compound & space group & case & theory & result & measured \\
\hline
orthorhombic lithium digermanate & Imm2, orthorhombic & temperature: 300 & r2SCAN meta-GGA & largest principal value of the r2SCAN BTE lattice thermal conductivity tensor at 300 K 59.73 W m⁻¹ K⁻¹; isotopically pure average lattice thermal conductivity at 300 K (r2SCAN, BTE) 28.18 W m⁻¹ K⁻¹; four-phonon contribution to the total scattering rate of heat-carrying phonons at 300 K (BTE, r2SCAN) 5.6 %; phonon MFP at 50% of cumulative κ_L at 300 K from the Boltzmann transport equation with r2SCAN 64.6 nm; κ_ph,a (300 K, r2SCAN BTE) 59.73 W m⁻¹ K⁻¹; κ_lat,b (300 K, BTE, r2SCAN) 12.55 W m⁻¹ K⁻¹ & - \\
CoGe & P6/mmm & - & DFT (PBEsol) & magnetization M 0.0 μB/atom & - \\
tetragonal Ni2BaGe2(001) slab & I4/mmm, tetragonal & treated as non-magnetic & r2SCAN meta-GGA & workfunction 1.3 eV & - \\
orthorhombic GaBeNS & Pca2_1, orthorhombic & - & r2SCAN meta-GGA & κ_ph,a (300 K, r2SCAN BTE) 45.78 W m⁻¹ K⁻¹; κ_lat,b (300 K, BTE, r2SCAN) 33.74 W m⁻¹ K⁻¹; c-axis κ_lat at 300 K from first-principles Boltzmann transport (r²SCAN) 55.75 W m⁻¹ K⁻¹; phonon MFP at 50% of cumulative κ_L at 300 K from the Boltzmann transport equation with r2SCAN 263.8 nm; isotopically pure average lattice thermal conductivity at 300 K (r2SCAN, BTE) 47.49 W m⁻¹ K⁻¹; four-phonon contribution to the total scattering rate of heat-carrying phonons at 300 K (BTE, r2SCAN) 2.6 % & - \\
Be2SiO4 & I-42d & - & r2SCAN meta-GGA & crystal density 3.21 g/cm3; formation energy with respect to competing phases 75 meV/atom; E_coh 6.29 eV per atom & Be2SiO4 (R-3): density 2.96 g/cm³ \\
orthorhombic Cr7Rb6Te10(010) slab & Amm2, orthorhombic & - & r2SCAN meta-GGA & specific surface energy 0.1 J/m^2 & - \\
rhombohedral In8Ba4Ge15 & R3, rhombohedral & temperature: 300 & Boltzmann equation in r2SCAN+rVV10 & mean κ_lat at T = 300 K obtained by solving the phonon Boltzmann equation with r2SCAN force constants 0.35 W m⁻¹ K⁻¹; lowest principal lattice thermal conductivity at 300 K from the phonon Boltzmann equation with r2SCAN force constants 0.34 W m⁻¹ K⁻¹; κ_L,max/κ_L,min at 300 K (r2SCAN, BTE) 1.11; r2SCAN+vdW average phonon linewidth-to-frequency ratio at 300 K 7.4 %; proportion of κ_lat due to interband phonon tunnelling at 300 K (r2SCAN with vdW interactions) 60 % & - \\
orthorhombic BeCuSi3 & Pmm2, orthorhombic & treated as non-magnetic & r2SCAN meta-GGA & formation enthalpy 0.0 eV per atom & - \\
ScS & P-6m2 & spin-orbit: if heavy & anisotropic Eliashberg theory in r2SCAN & superconducting transition temperature from anisotropic Eliashberg theory in r2SCAN, including any correction for spin-orbit coupling 2.4 K & - \\
orthorhombic Ta5TmB12 & Pmmm, orthorhombic & - & r2SCAN meta-GGA & atomic volume 9 Å^3/atom & - \\
tetragonal Al4Ag8La & I4/mmm, tetragonal & - & r2SCAN meta-GGA & atomic volume 18 Å^3/atom & - \\
rhombohedral VNiBiPbO6 & R3, rhombohedral & - & r2SCAN+U & formation enthalpy -1.6 eV per atom & - \\
trigonal Bi3Ho8O8Te & P-3m1, trigonal & - & r2SCAN meta-GGA & energy width of the hyperbolic regime 0.76 eV; chroma C* 23; CIE 1976 lightness (L*) 57; CIELAB a* 17; CIELAB yellow-blue coordinate b* 16; plasma energy (minimum over polarisation directions) 0.04 eV & - \\
α-germanium telluride & - & temperature: 300, bands: hse06, carriers: holes, doping: 19 & r2SCAN's bands fitted to HSE06's (with spin-orbit coupling) & input bandgap (HSE06+SOC) 0.61 eV & - \\
rhombohedral Bi2PbTe4 & R-3m, rhombohedral & - & HSE06+D3 & atomic volume 33 Å^3/atom & - \\
monoclinic Hg4K3RbSb4Te10Se2 & Pm, monoclinic & - & r2SCAN meta-GGA & crystal density 5.31 g/cm3; formation energy with respect to competing phases 21 meV/atom; E_coh 2.29 eV per atom & - \\
tetragonal Mg4CuO5 & I4/m, tetragonal & - & r2SCAN+U+rVV10 & maximum local magnetic moment 0.73 μB; J_s 0.00 T; energy by which FM order is favored over the best competing order -0.7 meV per magnetic atom & - \\
hexagonal GaZnBa & P-6m2, hexagonal & - & r2SCAN meta-GGA & rigidity modulus 14 GPa; tensile modulus 38 GPa & - \\
SnAs2Te4 & R-3m & - & r2SCAN+rVV10 & atomic volume 29 Å^3/atom & - \\
orthorhombic Ir2Ca2Ge & Immm, orthorhombic & - & r2SCAN meta-GGA & crystal density 8.75 g/cm3; E_coh 5.10 eV per atom; total DOS at the Fermi energy 0.54 per eV per atom & - \\
tetragonal Ni4La5C4(001) slab & I-4m2, tetragonal & - & r2SCAN meta-GGA & workfunction 2.9 eV & - \\
Li2CaAs & R3m & - & r2SCAN meta-GGA & B_0 35 GPa & - \\
cubic SiB2S3 & Im-3, cubic & - & a learned potential, quasi-harmonic to first order, on a structure that the potential relaxed and DFT didn't & mean linear thermal expansivity at 300 K calculated with a machine-learned force field (MLFF) 1.1 10⁻⁶/K; average linear CTE (300–1000 K, MLIP) 2.5 10⁻⁶/K; average Grüneisen parameter at 300 K from a machine-learning potential 0.080; MLIP-predicted isochoric thermal pressure coefficient at 300 K 0.10 MPa/K; α_a(300 K) from a machine-learned interatomic potential 1.1 10⁻⁶/K; α_b (300 K, MLIP) 1.1 10⁻⁶/K & - \\
monoclinic Te8S & C2, monoclinic & - & HSE06 hybrid DFT & calculated band gap 0.8 eV & - \\
tetragonal InIr5Hf2B2 & P4/mbm, tetragonal & - & Meep, on r2SCAN & dense-line contrast of the mask 94.9 %; mask-induced best-focus difference between two pitches 5.3 nm & - \\
orthorhombic distrontium germanide & - & - & strained cells' stresses (r2SCAN) & longitudinal modulus M passed to AMSET 54 GPa & - \\
orthorhombic V4CN2 & Cmmm, orthorhombic & - & r2SCAN meta-GGA & maximum local magnetic moment 0.53 μB; J_s 0.00 T; abs(P(E_F)) 0.00 %; energy by which FM order is favored over the best competing order -11 meV per magnetic atom & - \\
UCoC2 & P4/nmm & - & PBEsol, quasi-harmonic to first order & PBEsol coefficient of linear thermal expansion (CLTE) at 300 K, averaged over the three axes 6.3 10⁻⁶/K; mean linear CTE (300–1000 K, PBEsol) 7.6 10⁻⁶/K; thermodynamic Gruneisen parameter γ_th from PBEsol at T = 300 K 1.68; PBEsol thermal pressure coefficient at 300 K 5.16 MPa/K & - \\
cubic InCo4Sc(331) slab & F-43m, cubic & - & r2SCAN meta-GGA & specific surface energy 2.0 J/m^2 & - \\
tetragonal La2BaS4 & I-42d, tetragonal & - & Meep, on r2SCAN with the gap of HSE06 & wire-grid polarizer extinction ratio at 193 nm 30.2 dB; pass-axis transmittance of the wire grid at 193 nm 27 % & - \\
tetragonal Ag3SrSF & I4/mmm, tetragonal & treated as non-magnetic & r2SCAN meta-GGA & crystal density 6.94 g/cm3; total DOS at the Fermi energy 0.294 per eV per atom & - \\
CaBe2O3 & P-62m & - & HSE06 hybrid DFT & calculated band gap 5.8 eV & - \\